First-principles data

compound & symmetry & theory & result \\
\hline
strontium gallium tantalate (Sr$_2$GaTaO$_6$) & I4/m, No. 87 & DFT-r2SCAN & density ρ 7.07 g/cm³; E$_{hull}$ (compound itself excluded from the hull) -35 meV/atom; E$_{coh}$ per atom 6.19 eV/atom \\
G-phase Ti$_6$Co$_{16}$Si$_7$ & - & DFT-r2SCAN & magnetic moment 0.00 Bohr magnetons per atom \\